Formula & Case & Method & Remark & Isotropic ⁶⁷Zn hyperfine coupling constant [MHz] & Zinc-67 principal hyperfine parameter A of smallest magnitude [MHz] & ⁶⁷Zn HFC tensor principal value of intermediate magnitude [MHz] & Principal ⁶⁷Zn hyperfine coupling constant of largest magnitude [MHz] \\
\hline
amorphous gallium-zinc oxide (1:2 Ga:Zn) & Zn atom (neighbours O at 1.88, 1.95, 2.03 and 2.07 Å; H at 1.92 Å; nearest metal Zn at 2.81 Å; 1.92 Å from the defect) at interstitial H (charge 0; as H on metal; nearest metals Zn at 1.7 Å, Zn at 1.9 Å, Zn at 2.9 Å, Zn at 3.0 Å and Ga at 3.1 Å) & HSE06 on r2SCAN geometries & a learned potential made the glass; the isotropic part lacks core polarization; this form is never the stable one in HSE06 & -35.4 & -23.5 & -37.7 & -44.9 \\
In-Ga-Zn oxide (amorphous, 5:1:6 metal atomic ratio) & Zn atom (neighbours O at 1.99, 1.99, 2.07, 2.14 and 2.31 Å; H at 1.80 Å; nearest metal Zn at 2.50 Å; 1.8 Å from the defect) at interstitial H (charge 0; as H on metal; nearest metals Zn at 1.8 Å, Zn at 1.8 Å, Zn at 1.8 Å, In at 2.9 Å and Zn at 3.3 Å) & HSE06 on r2SCAN geometries & a learned potential made the glass; the structure isn't a minimum in HSE06; the isotropic part lacks core polarization; this form is never the stable one in HSE06 & -43.0 & -34.8 & -41.0 & -53.0 \\
In-Ga-Zn oxide (amorphous, 2:1:1 metal atomic ratio) & Zn atom (neighbours O at 1.92, 1.94, 1.96 and 2.12 Å; H at 1.73 Å; nearest metal In at 2.93 Å; 1.73 Å from the defect) at interstitial H (charge 0; as H on metal; nearest metals Zn at 1.7 Å, In at 2.5 Å, Ga at 2.6 Å, In at 2.7 Å and In at 2.7 Å) & HSE06 on r2SCAN geometries & a learned potential made the glass; the isotropic part lacks core polarization; this form is never the stable one in HSE06 & -70.7 & -56.5 & -64.7 & -90.8 \\
amorphous gallium-zinc oxide (1:5 Ga:Zn) & Zn atom (neighbours O at 1.85, 2.02 and 2.07 Å; H at 1.67 Å; nearest metal Ga at 2.75 Å; 1.67 Å from the defect) at interstitial H (charge 0; as H on metal; nearest metals Zn at 1.7 Å, Zn at 1.8 Å, Zn at 3.1 Å, Zn at 3.3 Å and Ga at 3.3 Å) & HSE06 on r2SCAN geometries & a learned potential made the glass; the structure isn't a minimum in HSE06; the isotropic part lacks core polarization; this form is never the stable one in HSE06 & 3.4 & -1.4 & -8.2 & 19.9 \\
amorphous gallium-zinc oxide (1:1 Ga:Zn) & Zn atom (neighbours O at 1.91, 1.99 and 2.06 Å; nearest metal Zn at 2.87 Å; 1.91 Å from the defect) at an O vacancy (charge +1; the missing O was bonded to 4 Zn; nearest metals Zn at 1.9 Å, Zn at 1.9 Å, Zn at 2.1 Å, Zn at 2.8 Å and Ga at 3.3 Å) & r2SCAN & not checked against measurements; a learned potential made the glass; the isotropic part lacks core polarization; this form is never the stable one in HSE06 & 192 & 184 & 189 & 205 \\
amorphous InGaZnO4 with a low mass density of 5.53 g cm⁻³ & Zn atom (neighbours O at 1.93, 1.95, 1.97 and 2.01 Å; nearest metal In at 3.11 Å; 2.96 Å from the defect) at interstitial H (charge 0; as H on metal; nearest metals In at 2.1 Å, In at 2.7 Å, In at 2.8 Å, Zn at 3.0 Å and In at 3.4 Å) & HSE06 on r2SCAN geometries & a learned potential made the glass; the isotropic part lacks core polarization; this form is never the stable one in HSE06 & -7.1 & -6.7 & -7.1 & -7.6 \\
In-Ga-Zn oxide (amorphous, 1:3:2 metal atomic ratio) & Zn atom (neighbours O at 1.92, 1.94 and 2.21 Å; H at 1.65 Å; nearest metal Zn at 2.93 Å; 1.65 Å from the defect) at an O vacancy holding one H (charge 0; as H on metal; the missing O was bonded to 1 In, 1 Ga and 1 Zn; nearest metals Zn at 1.9 Å, In at 2.2 Å, Ga at 2.9 Å, Zn at 3.3 Å and Zn at 3.7 Å) & HSE06 on r2SCAN geometries & not checked against measurements; a learned potential made the glass; the isotropic part lacks core polarization; this form is never the stable one in HSE06 & 63.3 & 60.0 & 61.0 & 68.8 \\
amorphous indium-zinc oxide (2:1 In:Zn) & Zn atom (neighbours O at 1.94, 2.01, 2.02 and 2.07 Å; H at 1.72 Å; nearest metal Zn at 2.99 Å; 1.72 Å from the defect) at interstitial H (charge 0; as H on metal; nearest metals Zn at 1.7 Å, Zn at 2.4 Å, In at 2.8 Å, In at 3.1 Å and Zn at 3.2 Å) & r2SCAN & a learned potential made the glass; the structure isn't a minimum in HSE06; the isotropic part lacks core polarization; this form is never the stable one in HSE06 & -29.2 & -10.4 & -32.4 & -44.7 \\